Calculations on the Ni adatom on freestanding 1L-WSe2 (2H, biaxial strain ε = +4%) with HSE06 (remark: the same atoms are lower as another defect; such sites, shapes and spins missed their lab check) yield a Ni height above the top atomic layer in charge state 0 of 0.91 angstrom and a Bader charge on Ni (q = 0) of 0.14 e.